{"formula": "titanium tantalum carbide (TiTaC2)", "sg": "#160", "xc": "TPSS", "electronic DOS in a window of about ±0.2 eV centered on the Fermi energy [states/eV per atom]": 0.346, "average Fermi velocity [10⁵ m/s]": 5.005}
{"formula": "TaVMoSi6", "sg": "P2", "case": "+1.2% biaxial strain in the (001) plane", "xc": "r²SCAN", "electronic DOS in a window of about ±0.2 eV centered on the Fermi energy [states/eV per atom]": 0.395}
{"formula": "hcp La", "sg": "#194", "xc": "GGA-PBEsol", "electronic DOS in a window of about ±0.2 eV centered on the Fermi energy [states/eV per atom]": 1.832, "average Fermi velocity [10⁵ m/s]": 3.403}
{"formula": "Pb3C2Ge", "sg": "#156", "xc": "LDA", "electronic DOS in a window of about ±0.2 eV centered on the Fermi energy [states/eV per atom]": 0.236}
{"formula": "CrP", "sg": "P63/mmc", "xc": "GGA-PBEsol", "electronic DOS in a window of about ±0.2 eV centered on the Fermi energy [states/eV per atom]": 0.844, "average Fermi velocity [10⁵ m/s]": 2.054, "spin polarization near the Fermi level [%]": 42.41, "maximum site-projected spin moment [μ_B]": 1.130, "relative total energy (Pnma phase taken as zero) [meV/atom]": 578.1}
{"formula": "Cd2AsPTe6", "sg": "#8", "case": "with the lattice vectors of Cd2SbPTe6", "xc": "PBEsol+D3(BJ)", "electronic DOS in a window of about ±0.2 eV centered on the Fermi energy [states/eV per atom]": 0.316}
{"formula": "magnesium ruthenium oxide (MgRuO3)", "sg": "#148", "xc": "rev-vdW-DF2", "remark": "doubtful: the average over energy may be far from the value at the Fermi level itself, and can even change the other way", "electronic DOS in a window of about ±0.2 eV centered on the Fermi energy [states/eV per atom]": 0.727}
{"formula": "Zr6BSn2", "sg": "#189", "xc": "GGA-PBE", "remark": "doubtful", "electronic DOS in a window of about ±0.2 eV centered on the Fermi energy [states/eV per atom]": 0.663}
{"formula": "SnGeTe4", "case": "sheet", "xc": "PW91", "electronic DOS in a window of about ±0.2 eV centered on the Fermi energy [states/eV per atom]": 0.643}
{"formula": "Ni3Zn3Ge2", "sg": "Pmm2", "xc": "LDA+SOC", "electronic DOS in a window of about ±0.2 eV centered on the Fermi energy [states/eV per atom]": 0.370}
{"formula": "Ge2SbGaTe5", "sg": "P3m1", "case": "+1.5% biaxial strain in the (0001) plane", "xc": "LDA", "remark": "doubtful", "electronic DOS in a window of about ±0.2 eV centered on the Fermi energy [states/eV per atom]": 0.261}
{"formula": "niobium molybdenum nitride (NbMoN2)", "sg": "#156", "xc": "GGA-PBE", "electronic DOS in a window of about ±0.2 eV centered on the Fermi energy [states/eV per atom]": 0.604, "average Fermi velocity [10⁵ m/s]": 3.099}
{"formula": "intermetallic Fe5Co3Pt2", "sg": "#123", "xc": "LDA", "electronic DOS in a window of about ±0.2 eV centered on the Fermi energy [states/eV per atom]": 0.920, "spin polarization near the Fermi level [%]": -52.79, "maximum site-projected spin moment [μ_B]": 2.761}
{"formula": "ScNbH2", "sg": "Pmmm", "case": "+2.4% biaxial strain in the (100) plane", "xc": "GGA-PBE", "electronic DOS in a window of about ±0.2 eV centered on the Fermi energy [states/eV per atom]": 0.461, "strain energy per atom [meV/atom]": 9.894, "mean in-plane stress σ_∥ (positive = tensile) [GPa]": 5.740}
{"formula": "intermetallic NiAl6", "sg": "#166", "case": "-3.6% (0001) biaxial strain", "xc": "GGA-PBEsol", "electronic DOS in a window of about ±0.2 eV centered on the Fermi energy [states/eV per atom]": 0.381, "strain energy per atom [meV/atom]": 25.73, "mean in-plane stress σ_∥ (positive = tensile) [GPa]": -7.976}
{"formula": "intermetallic Mo6PtAl", "sg": "#200", "case": "uniaxial [110] strain of +3%", "xc": "r2SCAN+rVV10", "electronic DOS in a window of about ±0.2 eV centered on the Fermi energy [states/eV per atom]": 0.520}
{"formula": "Hf3Te4", "sg": "R-3m", "xc": "PBE+D3(BJ)", "electronic DOS in a window of about ±0.2 eV centered on the Fermi energy [states/eV per atom]": 0.780}
{"formula": "L12 LaPb3", "sg": "Pm-3m", "case": "+2% biaxial strain in the (001) plane", "xc": "LDA", "electronic DOS in a window of about ±0.2 eV centered on the Fermi energy [states/eV per atom]": 0.647, "mean in-plane stress σ_∥ (positive = tensile) [GPa]": 1.222}
{"formula": "intermetallic FeMn", "sg": "#221", "xc": "WC", "electronic DOS in a window of about ±0.2 eV centered on the Fermi energy [states/eV per atom]": 1.235, "average Fermi velocity [10⁵ m/s]": 2.936, "spin polarization near the Fermi level [%]": 49.29, "maximum site-projected spin moment [μ_B]": 1.813}
{"formula": "cesium sodium cobalt fluoride (Cs2NaCoF6)", "sg": "#225", "case": "uniaxial [111] strain of -1.5%", "xc": "GGA-PBE", "remark": "doubtful: the average over energy may be far from the value at the Fermi level itself, and can even change the other way", "electronic DOS in a window of about ±0.2 eV centered on the Fermi energy [states/eV per atom]": 0.756}
{"formula": "ordered W0.5Mo0.5N", "sg": "#44", "xc": "GGA-PBE", "electronic DOS in a window of about ±0.2 eV centered on the Fermi energy [states/eV per atom]": 0.534, "average Fermi velocity [10⁵ m/s]": 5.764}
{"formula": "VWSeTe3", "sg": "#156", "case": "+2.4% (0001) biaxial strain", "xc": "r²SCAN", "electronic DOS in a window of about ±0.2 eV centered on the Fermi energy [states/eV per atom]": 0.104, "spin polarization near the Fermi level [%]": 35.40, "maximum site-projected spin moment [μ_B]": 1.233}
{"formula": "titanium selenide (TiSe)", "sg": "#194", "case": "-2.4% (0001) biaxial strain", "xc": "GGA-PBEsol", "electronic DOS in a window of about ±0.2 eV centered on the Fermi energy [states/eV per atom]": 0.450, "strain energy per atom [meV/atom]": 11.58, "mean in-plane stress σ_∥ (positive = tensile) [GPa]": -5.151}
{"formula": "AuCu3Sn4", "sg": "P2/m", "case": "+1.5% biaxial strain in the (001) plane", "xc": "r²SCAN", "electronic DOS in a window of about ±0.2 eV centered on the Fermi energy [states/eV per atom]": 0.311}